Simulation summary

crystal & space group & functional & remark & energy of formation [eV/atom] \\
\hline
ScLa$_3$O$_6$ & R-3, #148 & DFT-PBE & - & -3.5 \\
Ga$_3$Sc$_2$YN$_6$ & Cm, #8 & DFT (LDA) & doubtful: it includes the strain energy of another functional's geometry & -1.3 \\
ordered In$_{0.4}$Ga$_{0.6}$N & R3m, #160 & DFT (LDA) & - & -0.6 \\
YLuAl2O6 & P-3m1 & optB88-vdW & doubtful: it includes the strain energy of another functional's geometry & -3.6 \\
GaIn$_2$As$_3$ & I-4m2, #119 & MACE-MPA-0 (machine-learned potential) & - & -0.3 \\
WSnS$_4$ & P2/m, #10 & rev-vdW-DF2 & - & -0.5 \\
HfSi3O8 & C2 & DFT-PBEsol & - & -3.0 \\
ordered HfSSe$_{0.5}$Te$_{0.5}$ & P3m1, #156 & r2SCAN+rVV10 & doubtful: it includes the strain energy of another functional's geometry & -1.5 \\
ZnSnSbBi & R3m, #160 & DFT-PBE & - & 0.1 \\
Co3Ni3Cd2C2 & P4mm & MACE-MPA-0 (machine-learned potential) & - & 0.1 \\
GaZn$_3$Ni$_3$Sb & Amm2, #38 & SevenNet-l3i5 (machine-learned potential) & - & -0.1 \\
VMoN$_2$ & P4/mmm, #123 & DFT-PBE & doubtful: it includes the strain energy of another functional's geometry & -0.5 \\